Calculated properties

When a Li(Ca) center in Ca₂B₆O₁₁ (dicalcium hexaborate) (P2₁/c, monoclinic) (site 4e at 0.42 0.16 0.64) is calculated with r2SCAN with HSE06 band edges (remark: further charges may be stable), the emission linewidth at 300 K for electron capture by the 0 charge state is 0.96 eV.
We ran r2SCAN with HSE06 band edges on a N(O) center in trirutile zinc tantalate (site 4f at 0.31 0.31 0) and found that its emission linewidth at 300 K for electron capture by the 0 charge state is 0.74 eV.